{"formula": "underdense amorphous InGaZnO4 of density 4.75 g/cm³", "case": "O atom (neighbours Ga at 1.82 Å (which has 4 O), In at 2.19 Å (5 O), In at 2.22 Å (5 O)), non-defective cell, melt-quench realization 4, spectrum broadened by 1 eV, photon energies calibrated using the experimental ZnO peak", "xc": "LAK with a full core hole on r2SCAN geometries", "remark": "such values missed their lab check; a learned potential made the glass", "O K-edge absorption onset at a cross section of 0.25 Mb [eV]": 531.54, "E_centroid (O K-edge XAS, 528–548 eV) [eV]": 538.23, "photon energy of the 1st of 4 absorption maxima at the oxygen K edge [eV]": 532.7, "energy of the 2nd of 4 maxima in the oxygen K-edge X-ray absorption spectrum [eV]": 535.6, "O K-edge XAS peak energy E_peak (3rd of 4) [eV]": 542.7, "location of the 4th of 4 maxima in the O K-edge absorption cross-section [eV]": 546.0}